Crystal & Symmetry & Case & Method & Bader charge [e] & Minimum Si-Si distance [Å] \\
\hline
Si & Fd-3m & (311) surface, 18.0 Å slab, with a stepped cut in a cell of 7.69 × 13.33 Å at 73°, on one of the slab's two faces, for the Si atom 0.60 Å below the outermost atom & r2SCAN & -0.03 & 2.281 \\